transition-state theory on HSE06-D3(BJ)//r²SCAN+rVV10 gives the reaction H* + H* → H2(g) (recombinative desorption) at two neighbouring top atoms (Si-H and Ge-H) on H-covered Si(111) (1.15 nm² cell) (remark: r2SCAN+rVV10 missed its lab check on barriers) a log10[k(400 °C)/s⁻¹] of -1.8, a log10[k(600 °C)/s⁻¹] of 1.8, a log10[k(800 °C)/s⁻¹] of 4.1 and a log10[k(1000 °C)/s⁻¹] of 5.7.
ωB97M-V//ωB97X-D3(BJ) gives gaseous Zn(EtCp)2 (name: bis(ethylcyclopentadienyl)zinc) (remark: not checked against measurements) a vertical IE of 7.38 eV, an adiabatic IP of 7.02 eV, an adiabatic electron affinity (AEA) for forming the rearranged anion of 0.38 eV and an anion VDE (rearranged anion structure) of 1.88 eV.
HSE gives Ag on Ga's site in wurtzite GaN in P63mc (in its lowest form at each charge) (remark: not checked against measurements) a (-2/-1) defect level above the top of the valence band of 1.90 eV, a shift per unit pressure of the (-1/-2) defect level measured from the valence band edge, ET − EV of 10 meV/GPa and a pressure coefficient of EC − ε(-1/-2) of 28 meV/GPa.
r²SCAN+rVV10 predicts that a surface Ti atom (bonded to 5 O, and to Cl of the adsorbate; 1.4 Å below the adsorbate-free surface's top heavy atom; one of 3 alike) beside the adsorbed product of the step HfCl4 → HfCl3* + Cl* on pristine rutile TiO₂(110) (adsorbed at a surface density of 0.87 × 10¹⁴ per cm²) (remark: the product may have lower forms) has a smallest bonded Ti–O distance of 1.86 Å, a d_max(Ti–O) of 1.99 Å and a Ti–Cl(ads) bond length of 2.60 Å.
HSE gives defect complex of C_O and F near the interface of amorphous Al₂O₃ on amorphous InGaZnO₄ (depth in a-InGaZnO₄ = 6.3 Å, relative to interface 2) (remark: one site in one model; includes a wider rearrangement of the stack; an unsure charge correction; not checked against measurements) a passivation reaction energy referenced to F₂ molecules, with the Fermi level at mid-gap of amorphous InGaZnO₄ (negative = exothermic) of -4.48 eV and a defect passivation energy using HF precursor, 1/2 H₂ released, mid-gap Fermi level of amorphous InGaZnO₄ (negative = energy released) of -1.58 eV.
r²SCAN+rVV10 on rev-vdW-DF2 geometries gives an ordered monolayer of the thiol C11H24S (R-SH → RS* + H*, R = undecyl, H* on a surface anion) on bare monoclinic HfO2(001) (2.53 molecules per nm², 2 per cell) (remark: this kind of calculation missed its lab check; such changes were mostly too negative; includes a rearrangement of the surface) a vacuum level shift ΔE_vac on coating, excluding band bending of -0.48 eV.
rev-vdW-DF2 gives the (011) facet of Rh₂Si in #62 (outer planes as cut: Rh2/Rh2/Rh2/Si2 at depths of 0.0/0.4/1.3/1.4 Å, axes: 5.5 × 3.9 × 7.4 Å) (remark: not checked against measurements) an E_surf (at mid-range chemical potentials) of 2.8 J m-2, an E_surf (Si-poor limit) of 2.6 J m-2 and an E_surf (Si-rich limit) of 3.0 J m-2.
GGA-PBEsol gives the band of the symmetric N-H stretch of NH2 bonded to Hf (one mode per cell) at the reacting site after the step N-HfCl3* + NH3 → N-HfCl2(NH2)* + HCl (earlier: HfCl4 binds at N-H and loses Cl as HCl) on β-Si3N4(0001) with 6.0 NH2 and 6.0 NH per nm² (1.5 nm² cell) (remark: not checked against measurements; the product may have lower forms; rough, from few k-points) a total in-plane IR intensity per cell (both components added) of 2.4 km/mol.
HSE gives a vacancy of Mg next to a vacancy of O in MgO in Fm-3m (charge +1, spin 1/2, about C4v symmetry, nucleus: O with 6 Mg at 2.08 to 2.14 Å, 2.95 Å from the atom with the most spin, mean of 4 alike) a ¹⁷O A-tensor eigenvalue of smallest magnitude of 2.73 MHz, a principal component of A(¹⁷O) with the second-largest magnitude of 2.76 MHz, a ¹⁷O HFC principal value Aii (greatest in magnitude) of -12.2 MHz and a core-polarization contribution to the ¹⁷O isotropic hyperfine coupling constant of 3.99 MHz.
CCSD(T)//ωB97X-D3(BJ) predicts that gaseous AlCl2Br (name: bromodichloroaluminium) (remark: not checked against measurements) has a vertical electron affinity of 0.18 eV, an adiabatic electron affinity of 1.40 eV and an anion vertical detachment energy of 2.63 eV.
HSE06 on r²SCAN geometries gives a Zn atom (neighbours O at 1.95, 2.02, 2.02 and 2.11 Å; H at 1.69 Å; nearest metal Zn at 2.95 Å; 1.69 Å from the defect) at interstitial H (charge 0; as H on metal; nearest metals Zn at 1.7 Å, Zn at 1.7 Å, Zn at 2.4 Å, Zn at 2.7 Å and Zn at 2.8 Å) in amorphous indium-zinc oxide (1:5 In:Zn) (remark: a learned potential made the glass; the isotropic part lacks core polarization; this form is never the stable one in HSE06) an isotropic ⁶⁷Zn hyperfine coupling constant of -47.5 MHz, a smallest-magnitude principal value of the ⁶⁷Zn hyperfine tensor of -28.7 MHz, an intermediate-magnitude principal value of the ⁶⁷Zn hyperfine tensor of -47.1 MHz and a zinc-67 principal hyperfine parameter A of largest magnitude of -66.8 MHz.
PBEsol (partly with r²SCAN force constants) + T-matrix and Boltzmann transport predicts that a Ni-on-C substitution (Ni_C) in 4H-SiC (1×10²⁰ cm⁻³ neutral defects on carbon k sites in 4H, averaged over crystal directions) (remark: the same calculation in r2SCAN missed its lab check; from a small supercell, whose images affect the defect strongly) has a lattice thermal conductivity suppression (1 − κL/κL,0) at 300 K of 74 % and an increase in thermal resistivity at 300 K of 6.5 m K/kW.